First-principles data

Ga2PN (No. 46), Ima2 order
functional: HSE06
remark: doubtful: it includes the strain energy of another functional's geometry
energy difference ΔE with respect to the P-4m2 ordered configuration: 19.06 meV/atom

YSc2AlN4 (P4/mmm)
functional: r²SCAN0
theoretical VBM–CBM gap: 2.3 eV

Cu4Br3Cl (Pm-3m)
functional: GFN1-xTB (tight binding)
average volume per atom: 19 Å³/atom

NiCo2FeB4 (No. 38)
functional: r²SCAN
magnetic moment: 0.1 Bohr magnetons per atom

β-brass (ZnCu) (No. 221), -3.6% biaxial strain in the (110) plane, other dimensions held
functional: vdW-DF-cx
theoretical VBM–CBM gap: 0.0 eV
experiment: unstrained ZnCu (Pm-3m): band gap 0 eV (metallic, no gap)

NbCoS4, freestanding sheet, +1.5% uniaxial strain along a shortest lattice vector, other dimensions held
functional: HSE06
remark: doubtful: the step to a band edge, which was taken from another method's bands, may not hold here
IP: 6.2 eV

2H-tin disulfide (No. 164), -2.4% uniaxial strain along [1-100]
functional: HSE06@PBE
theoretical VBM–CBM gap: 2.0 eV
experiment: unstrained SnS2 (CdI2 type, berndtite, P-3m1): band gap 2.2 eV

NbRb3Te4 (No. 121)
functional: PBE
mass per unit volume: 3.112 g/cc
average distance from each atom to its closest neighbor: 3.006 Å
unit cell dimension a: 7.866 Å
c-axis lattice parameter: 14.83 Å
mean radius of the first coordination shell around the tellurium site: 2.621 Å

In2Ga5AlP8 (P3m1), +3% uniaxial strain along [1-100], other dimensions held
functional: PBEsol
strain energy per atom: 7.911 meV/atom
tension-positive uniaxial stress: 3.994 GPa

NbW6 (C2/m)
functional: PET-OMAD-S (machine-learned potential)
softest optical mode frequency at q = 0 (negative if unstable): 90.57 1/cm

Ti4SeS7, sheet, -0.75% uniaxial strain along a shortest lattice vector
functional: LDA
remark: doubtful: the cells may differ in a second way, such as a distortion that only some of them made, so their differences needn't come from the stated change
theoretical VBM–CBM gap: 0.0 eV

ordered Hf0.5Ti0.5SiO4 (No. 47), -1.5% biaxial strain in the (010) plane
functional: r²SCAN
m_e*: 0.83 m_0